DFT results

At the r2SCAN level, CaTlSbBr3Cl3 (P1) shows a mean electronic dielectric constant ε∞ of 3.631 and a zero-frequency electronic refractive index (directional average) of 1.905.

At the AK13 level, zinc blende AlAs (-1.5% axial strain in the [110] direction) shows a mean electronic dielectric constant ε∞ of 7.347 and a zero-frequency electronic refractive index (directional average) of 2.711. As measured, unstrained AlAs (F-43m) has a refractive index of 2.97 (at 900 nm). As measured, unstrained AlAs (sphalerite, F-43m) has an electronic permittivity of 8.16 (extrapolated to high frequency).

At the r²SCAN+D3(BJ) level, Ca2HgO2Cl2 (C2/m) shows a mean electronic dielectric constant ε∞ of 3.280 and a zero-frequency electronic refractive index (directional average) of 1.811.

At the PBEsol level, Li2RbPSe2S2 (Fmm2) shows a mean electronic dielectric constant ε∞ of 4.662 and a zero-frequency electronic refractive index (directional average) of 2.159.

According to PBEsol, SnO2 (I-4) has a mean electronic dielectric constant ε∞ of 2.851, a zero-frequency electronic refractive index (directional average) of 1.688 and an optical anisotropy Δn (ne − no) of -0.005. Experiment gives SnO2 (cassiterite (rutile), P42/mnm) a size of the birefringence of 0.097 (at 589 nm). Experiment gives SnO2 (rutile, P42/mnm) an electronic permittivity of 3.92 (low temperature) and a refractive index of 2 (approximate).

At the HLE16 level, ZnV2O6 (C2) shows a mean electronic dielectric constant ε∞ of 4.162 and a zero-frequency electronic refractive index (directional average) of 2.040.

According to r2SCAN, Ca4Sc6O13 (I-43m) has a mean electronic dielectric constant ε∞ of 3.002, a zero-frequency electronic refractive index (directional average) of 1.733 and an optical anisotropy Δn (ne − no) of 0.000.

At the PBEsol level, KScTe2 (P63/mmc) (on the lattice of RbScTe2) (remark: doubtful) shows a mean electronic dielectric constant ε∞ of 8.456 and a zero-frequency electronic refractive index (directional average) of 2.908.

At the r2SCAN level, MgZn3STe3 (Pmm2) shows a mean electronic dielectric constant ε∞ of 6.618 and a zero-frequency electronic refractive index (directional average) of 2.573.

At the PBEsol level, PbCdSe2 (R-3m) (remark: doubtful) shows a mean electronic dielectric constant ε∞ of 16.55, a lattice thermal conductivity (κxx + κyy + κzz)/3 at 300 K of 1.411 W m⁻¹ K⁻¹, a κL perpendicular to c at 300 K of 1.330 W m⁻¹ K⁻¹, a lattice thermal conductivity in the c direction at 300 K of 1.571 W m⁻¹ K⁻¹, an isotopically pure lattice thermal conductivity κ_pure at 300 K, averaged over x, y and z of 1.414 W m⁻¹ K⁻¹ and a zero-frequency electronic refractive index (directional average) of 4.069.

At the PBEsol level, ZrIrP (F-43m) (remark: doubtful) shows a mean electronic dielectric constant ε∞ of 16.84, a lattice thermal conductivity (κxx + κyy + κzz)/3 at 300 K of 9.243 W m⁻¹ K⁻¹, an isotopically pure lattice thermal conductivity κ_pure at 300 K, averaged over x, y and z of 9.361 W m⁻¹ K⁻¹ and a zero-frequency electronic refractive index (directional average) of 4.104.

According to r2SCAN, InGaP2 (Cmmm) (under 3 GPa pressure) has a mean electronic dielectric constant ε∞ of 8.781 and a zero-frequency electronic refractive index (directional average) of 2.963.

According to PBEsol, BeZn4Se4Te (Cm) (remark: doubtful) has a mean electronic dielectric constant ε∞ of 7.547 and a zero-frequency electronic refractive index (directional average) of 2.747.

According to r2SCAN, SrCaMgPAs (Cmc21) has a mean electronic dielectric constant ε∞ of 7.306 and a zero-frequency electronic refractive index (directional average) of 2.703.

At the PBEsol level, BaRa2PbF8 (P4/mmm) shows a mean electronic dielectric constant ε∞ of 2.660, a zero-frequency electronic refractive index (directional average) of 1.631 and an optical anisotropy Δn (ne − no) of 0.001.

At the PBEsol level, MgZn3STe2Se (Pmm2) (remark: doubtful) shows a mean electronic dielectric constant ε∞ of 7.253 and a zero-frequency electronic refractive index (directional average) of 2.693.